[PBEsol] HfSi6C7 [R3m, rhombohedral] (remark: doubtful): m_h* (harmonic average over directions) = 0.899 m_e
[PW91] cubic caesium lead fluoride [Pm-3m, cubic]: m_h* (harmonic average over directions) = 0.376 m_e
[r2SCAN+D4] AlB7As8 [Pmm2, orthorhombic]: m_h* (harmonic average over directions) = 0.378 m_e
[PBEsol+D3] Cd2CaAs2 [P-3m1, trigonal], (0001) in-plane biaxial strain of -0.5%: m_h* (harmonic average over directions) = 0.092 m_e, strain energy = 0.449 meV per atom, avg. in-plane stress (+ = tension) = -0.651 GPa